First-principles data

crystal & symmetry & case & method & remark & result \\
\hline
WSSe & P-6m2 & P-6m2 order with 30% unlike pairs & PBE+D3(BJ) & - & density 8.780 g/cm³; mean distance to the nearest neighbour 2.473 Å \\
Mo$_{3}$O & P$\bar{3}$1c, #163 & - & GGA-PBE & doubtful: it includes the strain energy of another functional's geometry & formation energy -0.2 eV per atom \\